Simulation summary

Task: estimate the r²SCAN+rVV10 result for perovskite SrTiO3 with 1 Si for Ti in 4 formula units (stress-free, space group P4/m) (remark: not checked against measurements).
Answer: fraction of O character at the top of the valence band 0.98 and relative contribution of Ti orbitals to the CB edge 0.96

Task: estimate the r²SCAN-D4//ωB97X-D3(BJ) result for the gas-phase ion-pair formation e⁻ + SiMeCl → SiMe⁺ + Cl⁻ + e⁻ (remark: not checked against measurements).
Answer: 0 K thermochemical threshold energy 8.11 eV

Q: What does r²SCAN ΔSCF on HSE06 geometries give for an O atom (bonded to 2 Si at 1.60 to 1.61 Å with an angle of 151°; 5.5 Å from the defect's centre; 3.6 Å into the amorphous SiO2 from the interface) at interstitial O (charge 0; 6.2 Å into the amorphous SiO2 from the interface) in a stack of interface model of orthorhombic HfO2(100) on a-SiO2 (remark: atoms' shifts narrowly missed their lab check; one small model of the interface; includes this model's interface dipole)?
A: The core-level O 1s binding-energy shift (relative to the mean line inside the orthorhombic HfO2 without the defect) is 1.97 eV.

Task: estimate the HSE result for Pd5InAs (P4/mmm) (r2SCAN structure).
Answer: Fermi velocity averaged over the Fermi surface 8.36 ×10⁵ m/s

Q: What does r²SCAN-D4/SMD//B3LYP-D4 with 12 explicit outer waters give for inner-sphere complex formation in water ([Ga(H2O)6]³⁺ + Cl⁻ ⇌ [GaCl(H2O)5]²⁺ + H2O) (remark: the same calculation in ωB97M-V/SMD missed its lab check; the method's mean absolute error on like measurements is 1.9 log units)?
A: The common logarithm of the equilibrium binding constant at 25 °C is -4.1.

Q: What does transition-state theory on optB88-vdW//r²SCAN+rVV10 give for the reaction O-H* + Hf(NMe2)4 → O-Hf(NMe2)3* + HNMe2 (Hf(NMe2)4 = tetrakis(dimethylamido)hafnium) at a full inhibitor layer of trimethoxy(phenyl)silane (bound by SiPh(OMe)3 + H* → SiC8H11O2* + CH4O; 2.1 per nm²), less one molecule per cell, on amorphous SiO2 with 4.1 OH per nm² (1.45 nm² cell, gas at 10 Pa) (remark: not checked against measurements; one patch of a glass that a learned potential made; the reference layer relaxed to a lower form; the slab has a lower form; with estimated vibrations)?
A: The Arrhenius desorption energy E_des of the gaseous product, T = 250 °C is 0.66 eV and the log10 of the desorption rate constant of the gaseous product in s⁻¹ at 250 °C is 9.6.

Task: estimate the HSE result for Hf0.5Zr0.5O2:Sm (12.5 cat%) in the monoclinic P21/c phase with compensating V_O on 3.12% of sites (zero stress, one Hf14Zr14Sm4O62 special quasirandom structure (SQS)) (remark: not checked against measurements).
Answer: ⟨ε_∞⟩ 4.29

Task: estimate the optB88-vdW//r²SCAN+rVV10 result for Mo(CO)6 adsorbed on a full inhibitor layer of C6H6 (bound by C6H6 → C6H5* + ½ H2; 2.6 per nm²), less one molecule per cell, on clean Mo(110) surface (1.54 nm² periodic slab model) (remark: not checked against measurements; the adsorbed molecule has taken so much charge that it has all but reacted).
Answer: molecular adsorption energy, E(surface + molecule) − E(surface) − E(molecule) -4.06 eV

Task: estimate the r²SCAN result for Ca:HfO2 in the antipolar Pbca phase, 3.12 cation% Ca, with compensating V_O on 1.56% of O sites (epitaxial constraint: polar phase (111), biaxial strain -3%, orientation of lowest energy for this phase, 1 SQS, Hf31CaO63) (remark: not checked against measurements).
Answer: shortest edge length of the pseudo-cubic unit cell 4.963 angstrom, intermediate pseudocubic lattice parameter 5.035 angstrom and long-axis lattice parameter of the pseudocubic cell 5.181 angstrom

Q: What does rev-vdW-DF2 give for Cu(CH3N(CH3)CH2C(CH3)O) adsorbed on Al-terminated θ-CuAl2(001)?
A: The shortest adsorbate-surface Cu-Cu bond length is 2.33 angstrom, the minimum adsorbate–surface Cu–Al distance is 2.44 angstrom, the minimum adsorbate–surface C–Al distance is 2.14 angstrom, the minimum adsorbate–surface O–Al distance is 1.88 angstrom, the longest C-C bond length in the adsorbate is 1.54 angstrom and the intra-adsorbate C–O bond length is 1.53 angstrom.

Q: What does HSE give for an iridium dopant on a silicon site (Ir_Si) in beta-Si3N4 (minimum-energy configuration at every charge state) (remark: not checked against measurements)?
A: The relaxation volume for q = +1, E_F at the VBM is 5.7 Å^3, the relaxation volume for q = +1, E_F at the CBM is 7.9 Å^3, the dE_f/dε_∥ ((001) biaxial strain, tension positive, charge state +1, E_F = E_VBM) is -98 meV/%, the strain derivative of the defect formation energy for uniaxial stress along [100] (tensile strain positive), charge state +1, E_F at the VBM, minimum over defect orientations is -93 meV/% and the upper limit over orientations of the formation energy vs. tensile strain slope, uniaxial stress along [100], charge +1, Fermi energy at the valence band edge is 29 meV/%.

Task: estimate the r²SCAN with semicore states result for an In atom (bonded to 6 O at 2.16 to 2.29 Å) in amorphous oxide of In and Ga in the atomic ratio 3:1 (defect-free, melt-quenched sample 3) (remark: such values missed their lab check, which had only other elements; a learned potential made the glass).
Answer: ¹¹⁵In NMR quadrupolar coupling parameter C_Q 229 MHz

Task: estimate the RPBE ΔSCF on r²SCAN+rVV10 geometries result for a Cl atom (in Cl3Hf; bonded to Hf; accepting an H bond from N; one of 3 alike) of the adsorbed product of the step N-H* + HfCl4 → N-HfCl3* + HCl on fully NH-covered TiN(111), with NH on the N sites that continue the bulk lattice (θ = 1.08 nm⁻²) (remark: not checked against measurements; an idealized termination; the product may have lower forms).
Answer: Cl 2p3/2 XPS chemical shift referenced to Cl bonded to Hf in the free HfCl4 molecule after addition of the adsorbate-free surface's work function -5.11 eV

Task: estimate the GGA-PBEsol result for a single Ni adatom on a pseudomorphic Ni monolayer on Cu(111) (remark: the added element's arrangement is assumed).
Answer: shortest interatomic distance to Ni at the top of the lowest hopping barrier 2.19 angstrom, adatom height at the transition state of the easiest hop, relative to the clean surface's outermost atom 1.61 angstrom, q_Bader(TS), lowest-barrier hop 0.08 e and unsigned Hirshfeld spin moment of the adatom in the transition state for the easiest hop 0.93 μB

Q: What does r²SCAN-D4//ωB97X-D3(BJ) give for gaseous SnBr4 (name: tin tetrabromide) (remark: not checked against measurements)?
A: The IP_vert is 10.16 eV, the IP_ad is 10.07 eV, the vertical EA is 1.69 eV, the EA (adiabatic) is 2.73 eV and the anion VDE is 3.46 eV.

Q: What does r²SCAN+rVV10//rev-vdW-DF2 give for the decomposition of chemisorbed or physisorbed SiH3F to surface-bound SiH2F and H on Si/Ti-terminated Ti5Si3(0001) (remark: the same calculation in rev-vdW-DF2 missed its lab check; the saddle has no imaginary mode on a rigid slab; run without spin, with rev-vdW-DF2's change with spin added; the program warned about an electronic state; the barrier may be too low, as DFT didn't follow the whole path; it probably has a faster way to split; the saddle is mainly another motion than the bond's breaking)?
A: The E_TS relative to the gas-phase reactant is -2.17 eV.